Simulation summary

Compound  Symmetry  System  Method  Result
trigonal Ca3Rh5In  No. 164  -  r²SCAN  ρ_calc 7.45 g/cm3; ΔE vs. competing phases -7 meV per atom; E_coh 4.49 eV/atom; DOS at the Fermi level 0.56 per eV per atom
rhombohedral Zn4Si  No. 166  spin-paired calculation  r²SCAN  ρ_calc 6.61 g/cm3; E_coh 1.96 eV/atom; DOS at the Fermi level 0.227 per eV per atom
tetragonal K5MnZrNbO5F6  No. 75  -  r2SCAN+U+rVV10  ρ_calc 3.62 g/cm3; ΔE vs. competing phases 18 meV per atom
orthorhombic AuGaTeS  No. 33  -  r²SCAN  ρ_calc 6.85 g/cm3; ΔE vs. competing phases 119 meV per atom; E_coh 3.22 eV/atom
cubic MgAuZn2  No. 216  -  r²SCAN  ρ_calc 9.18 g/cm3; ΔE vs. competing phases 77 meV per atom; E_coh 2.26 eV/atom; DOS at the Fermi level 0.24 per eV per atom
In2WN4  Fd-3m  -  r²SCAN  ρ_calc 8.68 g/cm3; ΔE vs. competing phases 93 meV per atom; E_coh 4.73 eV/atom
monoclinic HfTi3N5  No. 12  -  r²SCAN  ρ_calc 7.12 g/cm3; ΔE vs. competing phases 29 meV per atom; E_coh 6.72 eV/atom; DOS at the Fermi level 0.26 per eV per atom
orthorhombic NiPd3O4  No. 47  -  r2SCAN+U  ρ_calc 7.53 g/cm3; DOS at the Fermi level 0.059 per eV per atom
CaLa5In2  I4/mmm  -  r²SCAN  ρ_calc 6.11 g/cm3; E_coh 3.67 eV/atom; DOS at the Fermi level 1.088 per eV per atom
monoclinic AgIr3O8  No. 12  -  r²SCAN  ρ_calc 10.20 g/cm3; ΔE vs. competing phases 24 meV per atom; E_coh 4.64 eV/atom; DOS at the Fermi level 0.43 per eV per atom
tetragonal Sr2NbO4  No. 139  -  r2SCAN+rVV10  ρ_calc 5.44 g/cm3; ΔE vs. competing phases 22 meV per atom; E_coh 6.25 eV/atom; DOS at the Fermi level 0.23 per eV per atom
orthorhombic Sc4Sb3Se  No. 65  -  r²SCAN  ρ_calc 5.35 g/cm3; ΔE vs. competing phases 15 meV per atom; E_coh 4.58 eV/atom; DOS at the Fermi level 0.29 per eV per atom
monoclinic Fe2Ga3N5  No. 5  -  r²SCAN  ρ_calc 5.71 g/cm3; E_coh 4.57 eV/atom
monoclinic Cs2RbGaOS2  No. 14  -  r²SCAN  ρ_calc 3.78 g/cm3; ΔE vs. competing phases 8 meV per atom; E_coh 3.46 eV/atom
orthorhombic AgGeSbO5  No. 33  -  r²SCAN  ρ_calc 5.63 g/cm3; ΔE vs. competing phases 36 meV per atom; E_coh 4.30 eV/atom
trigonal LaBi6Se2  No. 164  -  r2SCAN+rVV10  ρ_calc 8.48 g/cm3; ΔE vs. competing phases 69 meV per atom; E_coh 3.39 eV/atom; DOS at the Fermi level 0.31 per eV per atom